Calculated properties

## Al5Nb in No. 182, +0.8% [0001] uniaxial strain
AM05 results
theoretical band gap: 0.00 eV